DFT results

We ran r2SCAN+rVV10 on SrY5Se6 in C2/m and found that its (ρλ)_max (worst transport axis) is 20.2 ×10⁻¹⁶ Ω m².
When V5Cr4Rh in No. 123 is calculated with r²SCAN, the Rh-site Vzz is -3.89 ×10²¹ V/m² and the electric field gradient asymmetry η at the rhodium nucleus is 0.00.
When Sc8C3NSe3 in No. 166 is calculated with r²SCAN, the hyperbolic window width is 0.00 eV and the mean imaginary dielectric constant ε₂ due to interband transitions at wavelengths of 800 to 2500 nm is 5.5.
We ran r²SCAN on olivine-type Mn2GeSe4 and found that its Ge-site Vzz is -1.31 ×10²¹ V/m², its electric field gradient asymmetry η at the germanium nucleus is 0.39, its magnitude of the Ge quadrupole coupling constant is 6.23 MHz and its highest zero-field quadrupole resonance frequency of the Ge nuclei is 1.03 MHz.
When Cs4InBr5 in No. 79 is calculated with r2SCAN+rVV10, the heat of formation is -1.7 eV atom⁻¹.
We ran r²SCAN on La2AgAl in No. 123 and found that its La–Al nearest-neighbor distance is 3.29 Å and its La–Ag nearest-neighbor distance is 3.32 Å.
We ran r2SCAN+rVV10 on Rb2TeBr2Cl4 in No. 87 and found that its Rb-site Vzz is -0.58 ×10²¹ V/m², its electric field gradient asymmetry η at the rubidium nucleus is 0.00, its magnitude of the Rb quadrupole coupling constant is 1.87 MHz, its highest zero-field quadrupole resonance frequency of the Rb nuclei is 0.935 MHz, its Te-site Vzz is -8.45 ×10²¹ V/m² and its electric field gradient asymmetry η at the tellurium nucleus is 0.00.
We ran HSE06 on Ce2AgO2Se2 in No. 115 and found that its calculated Eg is 0.0 eV.